Simulation summary

| Compound | Space group | Case | Theory | Cell parameter a [angstrom] | Unit-cell parameter b [angstrom] | Unit-cell parameter c [angstrom] | Mean dopant-site bond length (CN = 4) [angstrom] | Relative variation of the volume per atom [%] |
|---|---|---|---|---|---|---|---|---|
| wurtzite-stannite Cu2ZnGeS4 | Pmn21 | Pb substituting for Cu, 1 in 8 | r2SCAN | 7.457 | 6.646 | 6.292 | 2.768 | 5.144 |